First-principles data

Within PBE, Y3Sc2GaN6 (space group P3m1) is found to have an electron effective mass m* of 0.25 mₑ.
Within SevenNet-0 (machine-learned potential), tetragonal BCu6HfZr (space group #99) (remark: without LO-TO splitting) is found to have a highest-frequency Γ mode without LO–TO splitting of 478 1/cm.
Within SevenNet-0 (machine-learned potential), orthorhombic Ge3Si5 (space group #25) (+4.5% biaxial strain in (001), no Poisson relaxation) is found to have an E_strain of 43.39 meV/atom and a mean biaxial stress (tension positive) of 6.502 GPa.
Ga4Al4As7Sb (space group Pm) was studied in PET-OMAD-S (machine-learned potential), where its bulk modulus equals 63 GPa.